| formula | system | functional | remark | result |
|---|---|---|---|---|
| RuGa/ZnSe(110) metal-semiconductor junction | - | r²SCAN with HSE06 band edges | this method failed its lab check | Φ$_{Bn}$ 1.04 eV; Φ$_{Bp}$ 1.25 eV |
| indium replacing silicon at the interface between TiN(001) and Si(001) | sheet concentration of 1.35×10¹⁴ atoms/cm² | r²SCAN | an idealized interface; this method failed its lab check | electron injection barrier at the contact 0.64 eV; valence-band Schottky barrier 0.14 eV |
| AuAl$_2$/BP(110) metal-semiconductor junction | - | r²SCAN with HSE06 band edges | this method failed a lab check: a barrier's change between two contacts on one III–V crystal; this method failed a lab check: a barrier's change between two nitrides or other such compounds on Si or Ge | Φ$_{Bn}$ 1.42 eV; Φ$_{Bp}$ 0.52 eV |
| body-centered tetragonal In(101)/tetragonal PbTiO$_3$(100) interface | - | r²SCAN+rVV10 with HSE06 band edges | this method failed a lab check: a barrier's change between two metals on one substrate | Φ$_{Bn}$ 0.41 eV; Φ$_{Bp}$ 2.44 eV |
| Sc$_3$Si$_5$/Si(001) metal-semiconductor junction, with C segregated at the interface | - | r²SCAN with HSE06 band edges | this method failed its lab check | Φ$_{Bn}$ 0.03 eV; Φ$_{Bp}$ 1.09 eV |
| Nb3Au2 on Ge(110) | - | r²SCAN with HSE06 band edges | this method failed its lab check | Φ$_{Bn}$ 0.54 eV; Φ$_{Bp}$ 0.11 eV |
| NbSi$_2$/6H-SiC(000-1) metal-semiconductor junction | - | r²SCAN with HSE06 band edges | this method failed its lab check | Φ$_{Bn}$ 0.97 eV; Φ$_{Bp}$ 1.94 eV |
| Al on AlGaN2(000-1) | - | r²SCAN with HSE06 band edges | this method failed its lab check | Φ$_{Bn}$ 1.24 eV; Φ$_{Bp}$ 2.94 eV |
| cubic DyH$_2$(111)/cubic SnF$_3$(111) interface | - | r²SCAN+rVV10 with HSE06 band edges | this method failed a lab check: a barrier's change between two metals on one substrate; 4f levels left out | Φ$_{Bn}$ 1.44 eV; Φ$_{Bp}$ 2.54 eV |
| Ir(001) on C(111) (diamond structure) | - | r²SCAN+rVV10 with HSE06 band edges | - | Φ$_{Bn}$ 4.03 eV |
| LaRh$_2$/H-terminated diamond(111) metal-semiconductor junction | - | r²SCAN with HSE06 band edges | this method failed its lab check | Φ$_{Bn}$ 3.59 eV; Φ$_{Bp}$ 1.71 eV |
| a-Al$_{0.9}$Y$_{0.1}$O$_{1.5}$ on SiGe | - | r²SCAN with hybrid band edges | a learned potential made the glass; this method failed its lab check | conduction band offset (Al$_{0.9}$Y$_{0.1}$O$_{1.5}$ minus SiGe) 2.011 eV; valence band offset (barrier for holes from SiGe into Al$_{0.9}$Y$_{0.1}$O$_{1.5}$) 4.156 eV |
| amorphous Ga0.7Sc0.3O1.5 on GaN | - | r²SCAN with hybrid band edges | a learned potential made the glass; this method failed a lab check: barrier for electrons | conduction band offset (Ga$_{0.7}$Sc$_{0.3}$O$_{1.5}$ minus GaN) 0.824 eV |
| interstitial Cl at the NiSi(001)/Si(001) interface | sheet concentration of 1.12×10¹⁴ atoms/cm² | r²SCAN | another sort of site lies lower; an idealized interface; this method failed its lab check | electron injection barrier at the contact 0.54 eV; valence-band Schottky barrier 0.24 eV |
| nitrogen impurity on the Si site at the C49 TiSi$_2$(010)/Si(001) interface | sheet concentration of 1.69×10¹⁴ atoms/cm² | r²SCAN | another sort of site lies lower; an idealized interface; this method failed its lab check | electron injection barrier at the contact 0.39 eV; valence-band Schottky barrier 0.39 eV |
| cubic VN(100)/tetragonal InGaSb$_2$(001) [zincblende (100)] interface | - | r²SCAN+rVV10 with HSE06 band edges | this method failed a lab check: a barrier's change between two metals on one substrate | Φ$_{Bn}$ 0.24 eV; Φ$_{Bp}$ -0.12 eV |
| cubic LaS(100)/orthorhombic SrN$_6$(011) interface | - | r²SCAN+rVV10 with HSE06 band edges | this method failed a lab check: a barrier's change between two metals on one substrate | Φ$_{Bn}$ 0.34 eV; Φ$_{Bp}$ 4.57 eV |
| monolayer GaSe on NbSe2 | - | r²SCAN+rVV10 with HSE06 band edges | this method failed a lab check: a barrier's change between two contacts, against spectra | Φ$_{Bn}$ 2.129 eV; Φ$_{Bp}$ 0.859 eV |
| hexagonal Pd$_2$Si(0001)/cubic RbCl(100) interface | - | r²SCAN+rVV10 with HSE06 band edges | this method failed a lab check: a barrier's change between two metals on one substrate | Φ$_{Bn}$ 2.40 eV; Φ$_{Bp}$ 3.90 eV |
| I4/mmm WSi2(001) on P-421m BaS3(001) | - | r²SCAN+rVV10 with HSE06 band edges | this method failed a lab check: a barrier's change between two metals on one substrate | Φ$_{Bn}$ 0.88 eV; Φ$_{Bp}$ 1.57 eV |
| orthorhombic LaRh(010)/orthorhombic Ta$_3$N$_5$(001) interface | - | r²SCAN+rVV10 with HSE06 band edges | this method failed a lab check: a barrier's change between two metals on one substrate | Φ$_{Bn}$ 0.20 eV; Φ$_{Bp}$ 2.03 eV |
| film of RuAl(110) on ZnO(10−10) | - | r²SCAN+rVV10 with HSE06 band edges | - | Φ$_{Bn}$ 0.08 eV |
| cubic ScAl$_3$(100)/rhombohedral NaRhO$_2$(10-14) interface | - | r²SCAN+rVV10 with HSE06 band edges | this method failed a lab check: a barrier's change between two metals on one substrate | Φ$_{Bn}$ 1.50 eV; Φ$_{Bp}$ 1.75 eV |
| orthorhombic TiSi(001)/tetragonal HgCdTe$_2$(100) [zincblende (110)] interface | - | r²SCAN+rVV10 with HSE06 band edges | this method failed a lab check: a barrier's change between two metals on one substrate | Φ$_{Bn}$ -0.39 eV; Φ$_{Bp}$ 0.83 eV |